a vacuum-separated Hf0.5Zr0.5O2 (001) slab containing 7 cation planes and constructed from the non-centrosymmetric orthorhombic structure (space group Pca2_1) (polar axis c, Hf and Zr in alternate planes, bare, faces named by its polarization as cut) was studied in r2SCAN+rVV10 (remark: this method missed its lab check; the film left that phase as it relaxed, and what it became depends on the search), where its change from the bulk in the spacing between cation layers 1 and 2 (counted from the polarization's positive face) equals 5.0 %, its change from the bulk in the spacing between cation layers 2 and 3 (counted from the polarization's positive face) equals 3.8 %, its change from the bulk in the spacing between cation layers 3 and 4 (counted from the polarization's positive face) equals 3.8 %, its change from the bulk in the spacing between cation layers 4 and 5 (counted from the polarization's positive face) equals 3.3 % and its change from the bulk in the spacing between cation layers 5 and 6 (counted from the polarization's positive face) equals 4.2 %.